W3Nb(010) surface in Cmmm, orthorhombic, 4.5 Å thick film; PBEsol; specific surface energy: 3.22 J m⁻²